First-principles data

1. AlN4PSc2Y2 (Imm2), neutral yttrium vacancy (VY) (site 2 of 2), simulation box of 30 atoms: GGA-PBEsol mean outward relaxation of the nearest neighbours around the defect 0.148 Å, largest displacement of a host atom 0.513 Å
2. C5Si3V2 (P3m1), neutral carbon-on-silicon antisite defect (C_Si) (site 2 of 3), simulation box of 40 atoms: GGA-PBE mean outward relaxation of the nearest neighbours around the defect -0.212 Å, largest displacement of a host atom 0.367 Å
3. C2TaZr (R-3m), neutral zirconium vacancy (VZr), simulation box of 28 atoms: r²SCAN mean outward relaxation of the nearest neighbours around the defect 0.064 Å, largest displacement of a host atom 0.088 Å
4. CuAu-I AlAs2In, neutral indium vacancy (VIn), biaxial ε_∥ = -2.4% on (001), 32 atoms/cell: GGA-PBEsol mean outward relaxation of the nearest neighbours around the defect -0.383 Å, largest displacement of a host atom 0.516 Å
5. La2Y2Lu2O9 (P3m1), neutral O vacancy (next to 3 La, 3 Lu and 6 O), 45-atom cell: GGA-PBE mean outward relaxation of the nearest neighbours around the defect 0.023 Å, largest displacement of a host atom 0.076 Å
6. CoHfNiSi2 (I-4m2), neutral nickel-on-cobalt antisite defect (NiCo), simulation box of 25 atoms: GGA-PBEsol mean outward relaxation of the nearest neighbours around the defect 0.010 Å, largest displacement of a host atom 0.017 Å
7. Ge3Se2SnTe2 (Pm), neutral tellurium-on-germanium antisite defect (TeGe) (site 2 of 3), simulation box of 32 atoms: rVV10 mean outward relaxation of the nearest neighbours around the defect 0.085 Å, largest displacement of a host atom 0.368 Å
8. TlInTe5 (I-4), neutral Te vacancy (4-fold site), 28-atom cell: GGA-PBEsol mean outward relaxation of the nearest neighbours around the defect -0.226 Å, largest displacement of a host atom 0.234 Å
9. fluorite-type barium chloride, neutral barium vacancy (VBa), simulation box of 24 atoms: GGA-PBE mean outward relaxation of the nearest neighbours around the defect 0.091 Å, largest displacement of a host atom 0.091 Å
10. Al9Co7 (Pm-3m), neutral aluminum-on-cobalt antisite defect (AlCo) (site 2 of 3), simulation box of 32 atoms: GGA-PBEsol mean outward relaxation of the nearest neighbours around the defect 0.089 Å, largest displacement of a host atom 0.091 Å
11. KRb2Au3Sb2 (R-3m), neutral Rb vacancy, 32-atom cell: GGA-PBEsol mean outward relaxation of the nearest neighbours around the defect -0.096 Å, largest displacement of a host atom 0.491 Å
12. GeHfS8Zr2 (P-42m), neutral zirconium vacancy (VZr), simulation box of 24 atoms: GGA-PBE mean outward relaxation of the nearest neighbours around the defect 0.077 Å, largest displacement of a host atom 0.208 Å